Computed values

With PBEsol, we obtain for V4W5 (C2/m) a Debye temperature ΘD from the average sound velocity of 355.3 K.
With PET-OMAD-S (machine-learned potential), we obtain for wurtz-stannite Ag2CdSnS4 a Debye temperature ΘD from the average sound velocity of 205.1 K.
With r2SCAN, we obtain for orthorhombic ordered AlP0.5Sb0.5 (Pmn2_1) a Debye temperature ΘD from the average sound velocity of 382.2 K.
Calculations on monoclinic Hf4Ta3C7 (C2/m) with PET-MAD-S 1.6 (machine-learned potential) yield a Debye temperature ΘD from the average sound velocity of 494.7 K.
With PBEsol, we obtain for orthorhombic HfNb2B4 (Immm) a Debye temperature ΘD from the average sound velocity of 743.9 K.
Calculations on rhombohedral NaLiTiTeO6 (R3) with MACE-MPA-0 (machine-learned potential) yield a Debye temperature ΘD from the average sound velocity of 398.3 K.
Calculations on monoclinic ordered AgGaS0.5Te1.5 (C2) with PBEsol yield a Debye temperature ΘD from the average sound velocity of 197.2 K.
Calculations on rhombohedral SnGe8C (R3m) with PBEsol yield a Debye temperature ΘD from the average sound velocity of 319.3 K.
Calculations on monoclinic ordered YAuSi0.75Ge0.25 (Cm) with r2SCAN yield a Debye temperature ΘD from the average sound velocity of 286.2 K.
Calculations on rhombohedral Ti8Pb3SiN4 (R-3m) with MACE-MPA-0 (machine-learned potential) yield a Debye temperature ΘD from the average sound velocity of 398.5 K.
With PET-MAD-S 1.6 (machine-learned potential), we obtain for orthorhombic YScRhPd (Imm2) a Debye temperature ΘD from the average sound velocity of 259.4 K.
With PBEsol, we obtain for orthorhombic Co3IrAl4 (Pmmm) a Debye temperature ΘD from the average sound velocity of 552.0 K.